| Compound | Symmetry | System | Method | Remark | ¹⁷⁷Hf isotropic hyperfine parameter a_iso [MHz] | Dipolar ¹⁷⁷Hf hyperfine coupling constant T (A∥ = a_iso + 2T) [MHz] |
|---|---|---|---|---|---|---|
| monoclinic HfO2 | P21/c | Ta on Hf's site, charge -1, spin 1, about C1 symmetry, nucleus: Hf with 7 O at 2.04 to 2.26 Å, 3.39 Å from the atom with the most spin | PBEsol on HSE06 geometries | hardly checked against measurements for such a metal; the isotropic part lacks core polarization | 7.42 | -0.26 |